DFT results

An Al atom (bonded to O and 2 C, and to O of the surface) of intact adsorbed AlMe2(OiPr) on HfO2(-111) (monoclinic, clean surface) (coverage 0.76 per nm²) was studied in r2SCAN ΔSCF on r2SCAN+rVV10 geometries (remark: not checked against measurements), where its Al 2p3/2 XPS chemical shift with respect to Al bound to O and 2 C in gas-phase dimethylaluminium isopropoxide equals -1.17 eV, its initial-state part of the Al 2p3/2 shift (relative to Al bonded to O and 2 C in gaseous AlMe2(OiPr)) equals 0.14 eV and its final-state (screening) contribution to the Al 2p3/2 core-level binding-energy shift relative to Al bonded to O and 2 C in gaseous AlMe2(OiPr) equals -1.31 eV.